Simulation summary

c-boron nitride, Si on the B site adjacent to a B vacancy, charge 0, spin 1, about Cs symmetry, nucleus: B with 4 N at 1.52 to 1.59 Å, 3.06 Å from the atom with the most spin, mean of 2 alike
functional: r²SCAN on HSE06 geometries
remark: in a test radical the isotropic part was over 25% off the all-electron value
isotropic ¹¹B hyperfine coupling a: -7.17 MHz
axial ¹¹B hyperfine coupling b (A∥ = a + 2b): 1.20 MHz